Computed values

Formula & Symmetry & System & Method & Theoretical electronic band gap [eV] \\
\hline
monoclinic MgTi$_5$N$_6$ & C2/m, #12 & (0 1 0)-oriented surface, 8.9 Å film & HSE06 hybrid DFT & 0.0 \\
tetragonal Y$_2$HfGa$_2$ & P4/mbm, #127 & (1 0 0)-oriented surface, 10.9 Å film & HSE12s & 0.0 \\
hexagonal Ba$_3$RuN$_3$ & P6$_3$/m, #176 & (0001)-oriented surface, 8.2 Å film & HSE06 hybrid DFT & 0.0 \\
orthorhombic CoNiSi & Pnma, #62 & (1 1 0)-oriented surface, 4.4 Å film & PBEsol+SOC & 0.0 \\